Calculated properties

compound, space group, theory, result
Yb3Co4Ge13, Pm-3n, DFT-r2SCAN, principal EFG component V_zz at the Co site 2.60 ×10²¹ V/m²; EFG asymmetry parameter η at the Co site 0.00; Co quadrupolar coupling magnitude 26.4 MHz; highest zero-field quadrupole resonance frequency of the Co nuclei 5.65 MHz
Cu2ZnSnS4, I-4, DFT-r2SCAN, principal EFG component V_zz at the S site 10.6 ×10²¹ V/m²; EFG asymmetry parameter η at the S site 0.31; S quadrupolar coupling magnitude 17.8 MHz; highest zero-field quadrupole resonance frequency of the S nuclei 9.06 MHz
Sr2Au3Ga4Sn, #115, DFT-r2SCAN, principal EFG component V_zz at the Sr site 2.96 ×10²¹ V/m²; EFG asymmetry parameter η at the Sr site 0.47; Sr quadrupolar coupling magnitude 21.8 MHz; highest zero-field quadrupole resonance frequency of the Sr nuclei 3.57 MHz; principal EFG component V_zz at the Sn site -15.8 ×10²¹ V/m²; EFG asymmetry parameter η at the Sn site 0.00
ZrTe6Cl6, #57, r2SCAN+rVV10, principal EFG component V_zz at the Zr site -4.66 ×10²¹ V/m²; EFG asymmetry parameter η at the Zr site 0.23; Zr quadrupolar coupling magnitude 19.8 MHz; highest zero-field quadrupole resonance frequency of the Zr nuclei 5.88 MHz